DFT results

According to r2SCAN+D3(BJ), C8H12S4 (No. 2) has a volume of 11.0 Å³/atom.

At the GGA-PBEsol level, Ni3Cu2Ga (No. 65) (+3% uniaxial strain along [001], other dimensions held) shows a density of states within about 0.2 eV of the Fermi level of 0.605 states/eV per atom, an energy relative to the unstrained cell of 6.537 meV/atom and a uniaxial stress, positive in tension of 6.243 GPa.